V diffusion along the (10-12)[1-210] symmetric tilt grain boundary in hcp Ru | RPBE (remark: the same calculation in r2SCAN missed its lab check) | [1-210] diffusion activation energy, migration plus any defect formation: 3.63 eV | [10-1-1] diffusion activation energy, migration plus any defect formation: 3.88 eV
Th diffusion along the Σ9 (221)[1-10] symmetric tilt grain boundary in fcc Ir | RPBE (remark: the same calculation in r2SCAN missed its lab check) | [1-10] diffusion activation energy, migration plus any defect formation: 3.03 eV | [11-4] diffusion activation energy, migration plus any defect formation: 4.15 eV | activation energy difference relative to bulk diffusion, along the easiest direction: 0.17 eV | effective boundary activation energy with segregation, Q_gb + E_seg, minus the bulk activation energy (lowest-Q direction): -2.93 eV
Ag grain-boundary diffusion in fcc Rh along the Σ5 (310)[001] symmetric tilt boundary | RPBE (remark: the same calculation in r2SCAN missed its lab check; may depend on the cell's width) | [001] diffusion activation energy, migration plus any defect formation: 1.90 eV | [1-30] diffusion activation energy, migration plus any defect formation: 2.05 eV | activation energy difference relative to bulk diffusion, along the easiest direction: -1.30 eV | effective boundary activation energy with segregation, Q_gb + E_seg, minus the bulk activation energy (lowest-Q direction): -2.01 eV
H diffusion along the Σ3(111)[1-10] symmetric tilt GB in fcc Al | RPBE (remark: the same calculation in r2SCAN missed its lab check) | [1-10] diffusion activation energy, migration plus any defect formation: 0.18 eV | [11-2] diffusion activation energy, migration plus any defect formation: 0.18 eV | activation energy difference relative to bulk diffusion, along the easiest direction: 0.01 eV | effective boundary activation energy with segregation, Q_gb + E_seg, minus the bulk activation energy (lowest-Q direction): -0.03 eV
Cl diffusion in bulk Cu | RPBE+D4 (remark: the same calculation in r2SCAN missed its lab check) | activation energy for diffusion (including any defect formation energy): 2.05 eV